Relaxed structures from a DFT study of interstitial Mn in InAl7N8 (Cm)

They can include metastable forms and reference structures, such as a clean host or a free molecule. Learned potentials proposed many of the starting structures, and made any amorphous part.

A periodic cell (Al28In4MnN32, charge -2, atomic moments summing to 1.1 μB), relaxed in r2SCAN with forces of up to 0.14 eV/Å left:
65
Lattice="-5.0701 6.3149 5.4776 5.0701 6.3149 -5.4776 -5.1002 6.3149 -5.4806" pbc="T T T"
Al -0.065 10.989 -8.216
N -0.728 9.468 -7.37
Al -2.615 9.48 -7.258
Al -2.485 12.62 -7.304
N -0.569 12.614 -7.346
Mn -3.339 14.491 -6.022
N -3.366 16.322 -5.815
N -2.96 6.403 -5.451
N 2.151 9.492 -5.479
Al -0.061 6.284 -5.399
N 1.884 6.277 -5.387
In 0.049 9.404 -5.431
Al -5.114 9.5 -5.439
N -3.169 9.459 -5.418
N -2.703 12.498 -5.435
Al -0.102 12.546 -5.445
In -5.055 18.858 -5.43
Al 2.553 7.89 -4.551
Al -2.528 7.913 -4.486
N -5.746 7.992 -4.518
N -5.712 11.03 -4.533
Al -2.505 10.975 -4.489
N -0.656 7.75 -4.403
N -0.633 11.069 -4.426
N -5.863 17.22 -4.442
N -5.989 14.343 -4.338
Al -2.359 13.9 -4.184
N -3.236 4.664 -2.757
Al -5.126 7.908 -2.769
N 1.922 7.934 -2.799
Al -5.079 11.098 -2.775
Al -0.065 4.731 -2.714
N 1.857 4.745 -2.672
N -3.238 7.906 -2.725
N -3.195 11.043 -2.698
Al -0.017 11.036 -2.69
Al -5.138 14.22 -2.713
Al -0.015 7.837 -2.586
N -3.195 14.146 -2.52
N -5.754 9.522 -2.077
Al -7.622 9.651 -2.054
N -0.857 6.234 -2.018
Al -2.687 6.291 -1.865
N -0.728 12.588 -1.892
Al -2.506 3.147 -1.827
N -0.592 3.137 -1.801
Al -2.604 9.455 -1.801
N -0.731 9.484 -1.846
N -5.672 12.622 -1.782
Al -7.585 12.65 -1.806
Al -2.611 12.555 -1.704
In 0.033 6.488 -0.052
N -3.221 6.311 -0.034
In -5.311 9.363 -0.031
Al -0.149 9.416 0.02
N -3.136 9.458 0.012
Al -2.503 4.809 0.86
Al -7.646 11.09 0.911
Al -2.703 7.888 0.984
Al -2.629 10.995 0.986
N -5.765 11.11 1.007
N -5.562 7.662 1.155
N -3.163 4.881 2.618
Al -5.038 7.841 2.885
N -3.183 7.893 2.859

A periodic cell (Al28In4MnN32, charge -2, atomic moments summing to 2.5 μB), relaxed in r2SCAN with forces of up to 0.30 eV/Å left:
65
Lattice="-5.0701 6.3149 5.4776 5.0701 6.3149 -5.4776 -5.1002 6.3149 -5.4806" pbc="T T T"
Al -0.069 10.991 -8.22
N -0.72 9.476 -7.365
Al -2.604 9.481 -7.252
Al -2.49 12.607 -7.324
N -0.58 12.613 -7.33
Mn -3.195 14.551 -5.913
N -3.523 16.385 -5.852
N 2.156 9.487 -5.469
Al -0.017 12.521 -5.453
Al -0.07 6.285 -5.404
N 1.872 6.276 -5.387
N -2.953 6.398 -5.448
In 0.054 9.407 -5.433
Al -5.116 9.501 -5.439
N -3.171 9.479 -5.419
N -2.775 12.59 -5.425
In -5.045 18.826 -5.42
Al 2.557 7.875 -4.558
Al -2.527 7.919 -4.493
N -5.743 7.98 -4.525
N -5.69 11.049 -4.549
Al -2.518 11.009 -4.5
N -0.652 11.077 -4.453
N -0.655 7.759 -4.409
N -5.901 17.214 -4.431
N -6.007 14.35 -4.332
Al -2.225 13.94 -4.108
N -3.234 4.666 -2.759
Al -5.121 7.907 -2.774
N 1.914 7.904 -2.789
Al -5.075 11.105 -2.783
Al -0.063 4.719 -2.726
N 1.853 4.738 -2.664
N -3.237 7.893 -2.734
Al -0.029 11.04 -2.7
N -3.196 11.057 -2.712
Al -5.146 14.225 -2.704
Al -0.027 7.855 -2.605
N -3.198 14.14 -2.516
N -5.748 9.532 -2.12
Al -7.624 9.634 -2.063
N -0.813 6.242 -2.016
Al -2.655 6.288 -1.883
N -0.766 9.48 -1.876
N -0.735 12.58 -1.875
Al -2.51 3.144 -1.827
N -0.594 3.129 -1.803
Al -2.638 9.454 -1.809
Al -7.575 12.643 -1.802
N -5.67 12.619 -1.787
Al -2.618 12.55 -1.695
N -3.174 6.29 -0.058
In 0.015 6.54 -0.058
In -5.432 9.31 -0.02
Al -0.2 9.418 -0.006
N -3.179 9.451 0.005
Al -2.476 4.805 0.857
Al -7.656 11.044 0.898
Al -2.743 7.885 0.988
Al -2.665 10.986 0.978
N -5.769 11.118 1.001
N -5.426 7.568 1.198
N -3.162 4.874 2.609
Al -4.998 7.825 2.929
N -3.155 7.893 2.89

A periodic cell (Al28In4MnN32, atomic moments summing to 1 μB), relaxed in r2SCAN with forces of up to 0.35 eV/Å left:
65
Lattice="-5.0701 6.3149 5.4776 5.0701 6.3149 -5.4776 -5.1002 6.3149 -5.4806" pbc="T T T"
Al -0.072 11.037 -8.17
N -0.755 9.472 -7.43
Al -2.711 15.725 -7.411
Al -2.632 9.478 -7.302
Al -2.525 12.628 -7.3
N -0.613 12.632 -7.29
N 1.926 6.298 -5.457
N -3.174 9.458 -5.454
In -0.003 9.456 -5.484
N 2.106 9.451 -5.454
N -2.979 12.639 -5.473
Al -5.11 15.806 -5.456
N -3.133 15.822 -5.463
Al -0.009 6.264 -5.418
Al -5.122 9.458 -5.424
In -5.083 12.637 -5.448
Al -0.041 12.635 -5.444
N -0.66 7.764 -4.476
Al -2.526 7.879 -4.537
Al 2.542 7.869 -4.533
N -5.747 7.969 -4.482
N -5.747 10.935 -4.467
Al -2.556 11.049 -4.542
N -0.69 11.157 -4.498
Al -2.53 14.222 -4.539
N -5.736 14.347 -4.475
N -5.73 17.268 -4.46
Al -0.049 11.071 -2.762
N 1.903 4.754 -2.704
Al -0.046 7.846 -2.73
N 1.855 7.822 -2.745
Al -5.11 7.894 -2.734
N -3.182 7.903 -2.72
Al -5.081 11.02 -2.719
N -3.174 11.027 -2.73
Al -5.101 14.248 -2.731
N -3.178 14.235 -2.72
N -3.246 4.715 -2.608
Al -0.017 4.754 -2.643
N -5.88 9.418 -2.044
N -0.724 12.632 -1.977
N -0.732 6.323 -1.904
Al -7.662 12.71 -1.945
N -5.715 12.693 -1.898
Al -2.506 3.144 -1.792
N -0.592 3.145 -1.779
Al -2.613 6.325 -1.79
Al -2.489 9.472 -1.842
N -0.565 9.471 -1.833
Al -2.614 12.626 -1.837
Mn -6.58 11.059 -0.855
N -3.156 6.33 0.04
In -4.976 9.477 0.023
N -2.899 9.476 -0.003
In -10.135 12.618 -0.037
N -8.004 12.592 -0.02
Al -2.527 4.731 0.933
Al -2.511 7.906 0.942
N -5.732 7.795 0.997
Al -2.511 11.054 0.96
Al -7.686 11.057 1.135
N -5.816 11.177 1.191
N -3.23 4.758 2.688
Al -5.122 7.898 2.744
N -3.217 7.93 2.724

A periodic cell (Al28In4MnN32, atomic moments summing to 2.8 μB), relaxed in r2SCAN with forces of up to 0.31 eV/Å left:
65
Lattice="-5.0701 6.3149 5.4776 5.0701 6.3149 -5.4776 -5.1002 6.3149 -5.4806" pbc="T T T"
Al -0.102 11.087 -8.142
N -0.744 9.472 -7.402
Al -2.623 15.787 -7.363
Al -2.623 9.472 -7.263
Al -2.521 12.65 -7.284
N -0.615 12.669 -7.265
N -3.26 15.786 -5.639
In 0.054 9.472 -5.479
In -5.049 12.655 -5.463
N -2.944 6.32 -5.449
Al 0.015 6.332 -5.44
N 1.946 6.304 -5.424
Al -5.067 9.472 -5.394
N -3.14 9.472 -5.412
N 2.161 9.472 -5.419
N -2.944 12.624 -5.449
N -0.644 7.785 -4.473
Al -2.519 7.895 -4.508
Al 2.576 7.876 -4.514
N -5.719 7.991 -4.459
N -5.719 10.954 -4.459
Al -2.519 11.049 -4.508
N -0.644 11.159 -4.473
Al -2.414 14.172 -4.533
N -5.768 14.321 -4.455
N -5.768 17.253 -4.455
Mn -3.659 15.788 -3.679
Al 0.022 4.762 -2.693
N 1.924 4.756 -2.678
Al -5.09 7.911 -2.714
N -3.181 7.914 -2.704
Al -0.004 7.872 -2.735
N 1.905 7.862 -2.736
Al -5.09 11.033 -2.714
N -3.181 11.031 -2.704
Al -0.004 11.073 -2.735
Al -5.172 14.173 -2.664
N -3.217 4.795 -2.569
N -3.217 14.149 -2.57
N -5.794 9.472 -1.962
N -0.692 6.321 -1.941
N -0.629 9.472 -1.887
N -0.692 12.623 -1.94
N -0.491 3.157 -1.767
Al -2.58 6.35 -1.784
Al -2.526 9.472 -1.836
Al -7.59 12.609 -1.807
N -5.685 12.59 -1.788
Al -2.58 12.594 -1.784
Al -2.369 3.157 -1.726
Al -0.152 9.472 -0.07
Al -5.055 6.298 0.038
In -5.065 9.472 -0.005
N -2.944 9.472 0.014
In -10.119 12.604 0.015
N -3.124 6.326 0.053
Al -7.484 11.087 0.944
Al -2.494 4.753 0.964
N -5.639 7.76 1.024
Al -2.542 7.894 0.982
Al -2.542 11.051 0.982
N -5.639 11.184 1.024
N -3.165 4.767 2.742
Al -5.048 7.867 2.784
N -3.146 7.874 2.8

A periodic cell (Al28In4MnN32, charge +2, atomic moments summing to 4.6 μB), relaxed in r2SCAN with forces of up to 0.14 eV/Å left:
65
Lattice="-5.0701 6.3149 5.4776 5.0701 6.3149 -5.4776 -5.1002 6.3149 -5.4806" pbc="T T T"
Al -0.11 11.112 -8.108
N -0.689 9.46 -7.431
Al -2.587 9.46 -7.277
Al -2.502 12.657 -7.289
N -0.585 12.67 -7.262
N 1.962 6.34 -5.474
In 0.048 9.46 -5.461
N 2.148 9.46 -5.473
In -5.04 12.65 -5.481
N -2.933 12.623 -5.472
Al 0.043 6.333 -5.441
Al -5.081 9.46 -5.435
N -3.133 9.46 -5.445
N -2.717 15.775 -5.435
Al -2.512 7.88 -4.552
Al -2.512 11.04 -4.553
N -0.638 7.769 -4.481
Al 2.584 7.898 -4.522
N -5.716 7.971 -4.489
N -5.716 10.948 -4.489
N -0.638 11.15 -4.481
Al -2.308 14.097 -4.55
N -5.789 14.316 -4.432
N -5.789 17.234 -4.432
Mn -4.13 15.774 -4.1
N -3.181 4.68 -2.768
Al -5.072 7.891 -2.758
N -3.179 7.858 -2.758
Al -5.072 11.028 -2.758
N -3.178 11.061 -2.758
N -3.181 14.239 -2.768
Al 0.05 4.747 -2.671
N 1.95 4.754 -2.664
Al 0.005 7.864 -2.739
N 1.924 7.884 -2.711
Al 0.005 11.055 -2.739
Al -5.18 14.122 -2.63
N -0.69 6.309 -1.952
N -5.703 9.459 -2.004
Al -2.602 9.46 -1.992
N -0.689 12.611 -1.953
N -0.673 9.46 -1.916
Al -2.434 3.145 -1.793
N -0.535 3.145 -1.812
Al -2.571 6.301 -1.842
Al -7.603 9.46 -1.841
Al -7.572 12.578 -1.811
N -5.655 12.564 -1.785
Al -2.57 12.619 -1.842
Al -0.932 9.46 -0.107
Al -5.028 6.272 0.037
N -3.109 6.266 0.004
In -5.066 9.46 -0.032
N -2.846 9.46 -0.024
In -10.108 12.584 -0.004
N -8.003 12.612 0.006
Al -7.377 11.138 0.928
Al -2.486 4.708 0.955
N -5.538 7.743 1.036
Al -2.614 7.796 1.007
Al -2.614 11.124 1.006
N -5.538 11.177 1.036
N -3.146 4.722 2.767
Al -5.019 7.858 2.806
N -3.12 7.852 2.814

A periodic cell (Al28In4MnN32, charge +4, atomic moments summing to 2.9 μB), relaxed in r2SCAN with forces of up to 0.24 eV/Å left:
65
Lattice="-5.0701 6.3149 5.4776 5.0701 6.3149 -5.4776 -5.1002 6.3149 -5.4806" pbc="T T T"
Al -0.134 11.206 -8.068
N -0.602 9.46 -7.53
Al -2.573 9.461 -7.309
Al -2.513 12.671 -7.287
Al -2.624 15.775 -7.307
N -0.596 12.719 -7.236
N 1.984 6.313 -5.466
N -3.101 9.46 -5.477
In 0.058 9.46 -5.475
N 2.152 9.461 -5.471
In -5.032 12.611 -5.506
N -2.941 12.624 -5.475
Al 0.04 6.296 -5.424
Al -5.06 9.46 -5.437
N -3.038 15.774 -5.309
Al -2.507 7.881 -4.565
Al -2.507 11.039 -4.566
Al -2.36 14.103 -4.553
N -0.632 7.761 -4.516
Al 2.584 7.9 -4.514
N -5.715 7.977 -4.477
N -5.715 10.943 -4.478
N -0.632 11.158 -4.516
N -5.639 14.372 -4.431
N -5.639 17.176 -4.431
Mn -4.246 15.774 -3.84
N -3.235 4.614 -2.8
N -3.191 7.867 -2.764
Al 0.002 7.852 -2.774
N -3.191 11.053 -2.764
Al 0.002 11.068 -2.774
N -3.234 14.306 -2.801
Al 0.06 4.736 -2.691
N 1.986 4.756 -2.692
Al -5.095 7.926 -2.739
N 1.907 7.877 -2.707
Al -5.095 10.993 -2.74
Al -5.204 14.028 -2.59
N -0.703 6.296 -1.973
Al -2.568 9.46 -2.011
N -0.651 9.46 -1.974
N -0.703 12.624 -1.973
N -5.788 9.46 -1.932
Al -2.393 3.145 -1.76
N -0.513 3.145 -1.811
Al -2.573 6.335 -1.833
N -5.666 12.515 -1.759
Al -7.583 12.563 -1.808
Al -2.573 12.585 -1.833
Al -0.801 9.459 -0.179
N -3.085 6.292 0.011
In -4.978 9.46 -0.023
N -2.756 9.46 -0.031
In -10.104 12.622 -0.027
N -8.013 12.611 0.003
Al -5.029 6.308 0.053
Al -7.432 11.131 0.924
Al -2.486 4.706 0.965
N -5.59 7.782 1.03
Al -2.554 7.823 0.996
N -5.591 11.138 1.03
Al -2.554 11.097 0.995
N -3.163 4.727 2.771
Al -5.01 7.869 2.787
N -3.084 7.85 2.787

A periodic cell (Al28In4MnN32, charge +4, atomic moments summing to 2.8 μB), relaxed in r2SCAN with forces of up to 0.17 eV/Å left:
65
Lattice="-5.0701 6.3149 5.4776 5.0701 6.3149 -5.4776 -5.1002 6.3149 -5.4806" pbc="T T T"
In -0.013 12.598 -10.918
Al -0.031 11.018 -8.187
N -0.721 9.464 -7.396
Al -2.612 9.442 -7.285
Al -2.472 12.591 -7.252
N -0.561 12.617 -7.264
Al -2.578 15.764 -7.277
N -2.986 6.303 -5.467
N -3.275 9.326 -5.501
In -0.023 9.47 -5.452
N -3.205 15.859 -5.469
Al -0.081 6.306 -5.358
N 2.128 9.468 -5.425
Al -5.15 15.822 -5.421
N 1.855 6.3 -5.31
N -2.954 12.569 -5.314
Al -3.437 10.863 -4.584
Al -2.718 14.381 -4.556
Al -2.556 7.87 -4.507
N -5.512 10.911 -4.468
N -0.68 7.806 -4.427
N -5.806 7.944 -4.445
Al 2.502 7.873 -4.429
N -0.467 11.249 -4.387
N -5.71 14.349 -4.417
N -5.786 17.259 -4.444
Mn -1.691 12.398 -3.728
N -3.196 4.702 -2.703
Al -0.004 4.727 -2.698
Al -5.089 7.891 -2.719
N -3.184 7.917 -2.707
Al 0.005 7.866 -2.7
N -3.123 11.093 -2.723
Al -5.104 14.22 -2.673
N -3.153 14.165 -2.703
N 1.902 4.731 -2.631
N 1.913 7.849 -2.614
Al -5.156 11.044 -2.61
Al 0.157 10.968 -2.621
N -0.7 6.296 -1.984
N -0.784 12.582 -2.012
Al -2.58 6.306 -1.867
N -5.768 9.444 -1.922
N -0.62 3.124 -1.832
Al -2.517 3.166 -1.807
Al -2.466 9.442 -1.808
N -0.559 9.457 -1.785
Al -7.556 12.636 -1.794
N -5.632 12.636 -1.76
Al -2.758 12.653 -1.585
Al -4.903 6.313 -0.061
Al -0.133 3.009 -0.023
N -3.014 6.317 0.028
In -0.104 6.409 -0.049
In -5.071 9.454 0.03
N -2.972 9.464 0.03
Al -2.458 4.719 0.968
Al -2.491 7.913 0.983
Al -2.554 11.032 1.037
Al -7.624 11.066 0.979
N -5.752 11.112 1.047
N -5.832 7.65 1.056
N -3.047 4.74 2.782
Al -5.035 7.909 2.798
N -3.162 7.852 2.763

A periodic cell (Al28In4MnN32, charge +4, atomic moments summing to 2.8 μB), relaxed in r2SCAN with forces of up to 0.19 eV/Å left:
65
Lattice="-5.0701 6.3149 5.4776 5.0701 6.3149 -5.4776 -5.1002 6.3149 -5.4806" pbc="T T T"
Al -0.015 11.027 -8.198
N -0.67 9.457 -7.425
Al -2.56 9.479 -7.324
Al -2.456 12.61 -7.304
N -0.505 12.612 -7.261
Al -2.56 15.745 -7.323
N 1.994 6.296 -5.458
In 0.036 9.478 -5.48
N 2.134 9.456 -5.453
N -3.19 9.578 -5.516
In -5.051 12.61 -5.453
N -2.95 12.611 -5.493
N -3.189 15.646 -5.513
In -5.088 18.922 -5.488
Al -0.064 12.611 -5.364
N -2.891 6.297 -5.346
Al -2.736 8.093 -4.639
Al 2.61 7.875 -4.533
N -5.667 7.999 -4.472
N -5.75 10.942 -4.464
Al -2.522 11.067 -4.515
Al -2.523 14.154 -4.514
N -5.748 14.281 -4.464
N -5.672 17.221 -4.468
N -0.706 7.696 -4.418
N -0.652 11.111 -4.427
Mn -1.688 6.302 -3.63
N -3.086 4.772 -2.75
N -3.084 7.818 -2.751
Al 0.108 4.647 -2.663
N 1.965 4.746 -2.735
N 1.969 7.847 -2.734
Al -5.087 7.88 -2.722
Al 0.111 7.946 -2.662
Al -5.058 11.011 -2.731
N -3.153 11.003 -2.719
Al 0.029 11.052 -2.693
Al -5.059 14.209 -2.73
N -3.154 14.217 -2.717
N -0.743 6.298 -2.013
N -0.668 12.61 -1.951
N -5.74 9.448 -1.948
Al -2.451 3.114 -1.813
N -0.555 3.137 -1.807
Al -2.448 9.478 -1.815
N -0.552 9.455 -1.806
Al -7.516 12.612 -1.814
N -5.614 12.609 -1.818
Al -2.553 12.61 -1.849
Al -2.819 6.293 -1.572
Al -4.953 12.608 -0.073
Al -0.038 3.185 0.027
In -5.032 9.428 -0.003
Al -0.036 9.41 0.029
N -2.938 9.45 0.02
N -3.191 6.299 0.184
Al -7.788 10.813 0.841
Al -2.463 11.029 0.945
Al -2.516 4.709 1.029
Al -2.516 7.887 1.031
N -5.723 7.797 1.05
N -5.78 11.21 1.061
N -3.128 4.731 2.837
Al -5.043 7.854 2.785
N -3.13 7.864 2.838

A periodic cell (Al28In4MnN32, atomic moments summing to 2.8 μB), relaxed in r2SCAN with forces of up to 0.18 eV/Å left:
65
Lattice="-5.0701 6.3149 5.4776 5.0701 6.3149 -5.4776 -5.1002 6.3149 -5.4806" pbc="T T T"
Al -0.008 11.06 -8.274
N -0.551 9.443 -7.551
Al -2.379 9.443 -7.505
Al 2.447 9.445 -7.388
Al -2.522 12.587 -7.289
N -0.612 12.574 -7.272
Al -2.647 15.759 -7.261
Mn -4.319 9.445 -6.322
N -2.961 6.305 -5.457
In -5.077 6.468 -5.494
N -2.621 9.444 -5.49
In -0.112 9.445 -5.511
In -5.078 12.419 -5.495
N -2.961 12.582 -5.457
Al -0.065 12.628 -5.455
N 2.142 9.445 -5.434
N -3.183 15.757 -5.43
Al -2.458 7.849 -4.516
Al -2.457 11.039 -4.517
N -5.725 14.233 -4.538
Al -2.568 14.176 -4.536
N -5.726 17.284 -4.536
N -0.552 7.726 -4.424
Al 2.267 7.723 -4.423
N -0.551 11.163 -4.425
N -6.06 7.822 -4.256
N -6.06 11.066 -4.255
N 1.941 4.734 -2.777
Al -5.08 14.142 -2.798
N -3.202 4.726 -2.743
Al -0.042 4.762 -2.748
Al -5.146 7.866 -2.669
N -3.22 7.886 -2.748
Al -5.146 11.022 -2.668
N -3.221 11.003 -2.749
N -3.204 14.164 -2.741
N 1.814 7.838 -2.6
Al -0.061 7.854 -2.642
Al -0.061 11.035 -2.642
N -0.747 3.13 -1.975
N -0.765 6.289 -1.947
N -5.818 9.443 -1.919
N -0.767 12.599 -1.947
Al -2.635 6.292 -1.84
Al -2.545 9.445 -1.847
N -0.643 9.444 -1.807
Al -7.592 12.614 -1.812
N -5.682 12.628 -1.793
Al -2.638 12.597 -1.839
N -3.223 6.335 -0.017
In -5.065 9.442 0.033
N -2.958 9.443 -0.011
Al -0.029 9.444 0.03
Al -5.135 12.576 0.024
N -3.223 12.552 -0.015
Al -1.024 3.129 0.406
Al -2.499 7.85 0.89
Al -7.637 11.025 0.939
Al -2.499 11.035 0.888
N -5.766 7.753 0.997
N -5.765 11.134 0.996
Al -2.802 4.85 1.055
Al -5.113 7.811 2.73
N -3.13 7.839 2.701
N -3.257 4.734 2.877

A periodic cell (Al28In4MnN32, atomic moments summing to 0.9 μB), relaxed in r2SCAN with forces of up to 0.19 eV/Å left:
65
Lattice="-5.0701 6.3149 5.4776 5.0701 6.3149 -5.4776 -5.1002 6.3149 -5.4806" pbc="T T T"
Al -0.012 11.059 -8.273
Al -2.394 9.444 -7.502
N -0.561 9.444 -7.549
Al 2.447 9.444 -7.385
Al -2.52 12.59 -7.291
N -0.611 12.574 -7.27
Al -2.648 15.759 -7.263
N -2.963 6.308 -5.457
In -5.078 6.469 -5.49
N -2.645 9.444 -5.498
In -0.108 9.445 -5.511
In -5.078 12.419 -5.491
N -2.963 12.58 -5.457
Al -0.065 12.624 -5.454
N 2.145 9.444 -5.435
N -3.181 15.758 -5.431
Al -2.464 7.853 -4.517
Al -2.464 11.034 -4.517
N -5.724 14.234 -4.538
Al -2.57 14.176 -4.537
N -5.725 17.283 -4.537
N -0.56 7.729 -4.425
Al 2.273 7.727 -4.423
N -0.56 11.159 -4.425
N -6.059 7.822 -4.25
N -6.059 11.066 -4.249
N 1.946 4.741 -2.785
Al -0.029 4.765 -2.754
Al -5.083 14.144 -2.796
N -3.204 4.723 -2.741
Al -5.144 7.864 -2.664
N -3.219 7.883 -2.747
Al -5.144 11.023 -2.664
N -3.22 11.005 -2.748
N -3.205 14.165 -2.74
N 1.812 7.839 -2.602
Al -0.063 7.853 -2.642
Al -0.063 11.035 -2.642
N -0.742 3.129 -1.965
N -0.761 6.283 -1.946
N -5.818 9.443 -1.918
N -0.761 12.605 -1.946
Al -2.634 6.287 -1.839
Al -2.544 9.444 -1.848
N -0.643 9.444 -1.807
Al -7.59 12.613 -1.813
N -5.681 12.628 -1.792
Al -2.634 12.6 -1.839
Mn 0.767 3.129 -0.846
N -3.221 6.331 -0.016
In -5.065 9.444 0.034
N -2.958 9.444 -0.013
Al -0.026 9.444 0.029
Al -5.136 12.579 0.024
N -3.222 12.556 -0.016
Al -1.006 3.129 0.406
Al -2.497 7.85 0.886
Al -7.64 11.026 0.94
Al -2.497 11.037 0.885
N -5.766 7.753 0.996
N -5.766 11.135 0.996
Al -2.797 4.845 1.055
Al -5.099 7.809 2.723
N -3.124 7.832 2.693
N -3.259 4.734 2.876

A periodic cell (Al28In4MnN32, charge -1, atomic moments summing to 2.2 μB), relaxed in r2SCAN with forces of up to 0.16 eV/Å left:
65
Lattice="-5.0701 6.3149 5.4776 5.0701 6.3149 -5.4776 -5.1002 6.3149 -5.4806" pbc="T T T"
Al -0.004 11.072 -8.301
N -0.546 9.445 -7.592
Al -2.372 9.445 -7.522
Al 2.476 9.444 -7.389
Al -2.521 12.598 -7.29
N -0.608 12.563 -7.264
Al -2.652 15.759 -7.248
In -5.051 6.622 -5.524
N -2.604 9.444 -5.526
In -0.113 9.444 -5.545
In -5.051 12.267 -5.523
N -2.924 12.601 -5.457
N 2.146 9.444 -5.448
Al -0.073 12.616 -5.45
N -3.183 15.758 -5.42
N -5.701 14.191 -4.569
N -5.701 17.328 -4.57
Al -2.472 7.853 -4.536
Al -2.473 11.034 -4.537
Al -2.562 14.179 -4.534
N -0.553 7.743 -4.427
Al 2.241 7.747 -4.414
N -0.554 11.144 -4.427
N -6.124 7.829 -4.166
N -6.124 11.061 -4.166
N 1.951 4.743 -2.785
N -3.232 7.893 -2.751
N -3.233 10.995 -2.752
Al -5.075 14.132 -2.822
N -3.201 4.722 -2.741
Al -0.043 4.781 -2.742
N -3.202 14.165 -2.74
N 1.787 7.847 -2.581
Al -5.156 7.868 -2.634
Al -0.079 7.861 -2.635
Al -5.156 11.02 -2.634
Al -0.081 11.026 -2.635
N -0.729 3.128 -2.051
N -0.791 6.306 -1.96
N -0.792 12.581 -1.96
N -5.815 9.444 -1.869
Al -2.647 6.292 -1.841
Al -2.551 9.444 -1.844
N -0.659 9.444 -1.801
Al -7.591 12.605 -1.812
N -5.678 12.64 -1.786
Al -2.647 12.595 -1.841
Mn 0.786 3.124 -0.884
N -3.231 6.325 -0.014
N -2.939 9.444 0
Al -0.03 9.444 0.03
N -7.993 12.601 0.021
Al -5.144 12.586 0.029
N -3.231 12.563 -0.015
In -5.045 9.443 0.074
Al -0.962 3.13 0.445
Al -2.474 7.831 0.882
Al -7.633 11.023 0.943
Al -2.474 11.058 0.882
N -5.757 7.744 0.999
N -5.757 11.142 0.999
Al -2.83 4.825 1.064
Al -5.113 7.791 2.735
N -3.119 7.831 2.693
N -3.285 4.726 2.897

A periodic cell (Al28In4MnN32, charge -1, atomic moments summing to 3.4 μB), relaxed in r2SCAN with forces of up to 0.11 eV/Å left:
65
Lattice="-5.0701 6.3149 5.4776 5.0701 6.3149 -5.4776 -5.1002 6.3149 -5.4806" pbc="T T T"
Al -0.013 11.066 -8.305
N -0.575 9.444 -7.592
Al -2.412 9.444 -7.511
Al 2.455 9.443 -7.381
Al -2.509 12.595 -7.291
N -0.599 12.57 -7.272
Al -2.648 15.759 -7.249
In -5.031 6.602 -5.541
N -2.613 9.444 -5.506
In -0.131 9.444 -5.55
In -5.03 12.286 -5.538
N -2.885 12.614 -5.452
Al -5.116 15.759 -5.46
N 2.116 9.444 -5.432
Al -0.083 12.636 -5.447
N -3.169 15.759 -5.421
N -5.687 14.192 -4.582
N -5.687 17.326 -4.583
Al -2.458 7.844 -4.533
Al -2.458 11.043 -4.533
Al -2.546 14.187 -4.524
N -0.536 7.739 -4.431
Al 2.212 7.717 -4.413
N -0.536 11.149 -4.431
N -6.133 7.813 -4.196
N -6.132 11.073 -4.197
N 1.975 4.75 -2.805
N -3.233 7.889 -2.762
N -3.234 10.998 -2.762
Al -5.084 14.136 -2.826
N -3.209 4.717 -2.738
Al -0.017 4.768 -2.707
Al -5.156 7.866 -2.657
Al -5.157 11.021 -2.657
N -3.21 14.169 -2.738
N 1.79 7.842 -2.578
Al -0.078 7.857 -2.635
Al -0.079 11.03 -2.636
N -0.752 3.129 -1.99
N -0.8 6.307 -1.971
N -0.801 12.58 -1.972
N -5.813 9.444 -1.886
Al -2.548 9.444 -1.858
Al -2.65 6.292 -1.845
N -0.653 9.444 -1.812
Al -7.58 12.608 -1.813
N -5.67 12.632 -1.794
Al -2.651 12.596 -1.844
Mn 0.729 3.13 -0.789
N -3.24 6.339 -0.025
N -2.927 9.444 -0.018
N -7.955 12.587 0.026
Al -5.155 12.567 0.031
N -3.241 12.55 -0.024
In -5.03 9.444 0.063
Al -1.074 3.128 0.484
Al -2.462 7.835 0.866
Al -2.462 11.054 0.865
N -5.741 7.764 1.026
Al -7.616 11.014 0.954
N -5.74 11.124 1.026
Al -2.857 4.857 1.063
N -3.096 7.824 2.673
Al -5.088 7.804 2.771
N -3.28 4.732 2.899

A periodic cell (Al28In4MnN32, charge +5), relaxed in r2SCAN with forces of up to 0.14 eV/Å left:
65
Lattice="-5.0701 6.3149 5.4776 5.0701 6.3149 -5.4776 -5.1002 6.3149 -5.4806" pbc="T T T"
In -0.024 12.599 -10.908
Al -0.034 11.024 -8.189
N -0.742 9.481 -7.39
Al -2.632 9.454 -7.279
Al -2.478 12.601 -7.265
N -0.573 12.631 -7.285
Al -2.576 15.751 -7.262
N -2.997 6.302 -5.467
N -3.288 9.339 -5.498
In 0.049 9.379 -5.505
Al -0.068 6.299 -5.365
N 2.155 9.475 -5.419
Al -5.13 15.807 -5.393
N -3.187 15.828 -5.447
N 1.865 6.309 -5.34
N -2.927 12.559 -5.284
Al -3.473 10.873 -4.579
N -5.803 7.947 -4.451
Al -2.571 7.885 -4.512
N -5.524 10.918 -4.466
Al -2.692 14.345 -4.497
N -0.688 7.804 -4.421
Al 2.512 7.866 -4.431
N -0.48 11.187 -4.406
N -5.724 14.344 -4.409
N -5.788 17.251 -4.445
Mn -1.585 12.207 -3.829
N -3.201 4.719 -2.699
Al -0.005 4.729 -2.693
Al -5.085 7.912 -2.734
N -3.185 7.931 -2.704
Al 0.006 7.864 -2.694
N -3.076 11.12 -2.749
Al -5.112 14.231 -2.671
N -3.19 14.219 -2.67
N 1.897 4.744 -2.634
N 1.91 7.854 -2.619
Al -5.175 11.062 -2.611
Al 0.17 10.954 -2.499
N -0.794 12.577 -2.052
N -0.704 6.299 -1.974
Al -2.58 6.314 -1.875
N -5.765 9.457 -1.923
N -0.62 3.124 -1.844
Al -2.514 3.183 -1.815
Al -2.466 9.444 -1.793
N -0.561 9.44 -1.759
N -5.641 12.643 -1.758
Al -7.562 12.655 -1.79
Al -2.737 12.692 -1.633
Al -4.893 6.41 -0.131
Al -0.145 3.012 -0.035
N -3.038 6.315 0.039
In -0.101 6.419 -0.044
In -5.086 9.465 0.039
N -2.989 9.464 0.035
Al -2.451 4.722 0.975
Al -2.501 7.922 0.998
Al -2.56 11.042 1.029
Al -7.631 11.062 0.983
N -5.839 7.608 1.07
N -5.758 11.123 1.053
N -3.064 4.743 2.784
Al -5.043 7.896 2.795
N -3.168 7.86 2.769
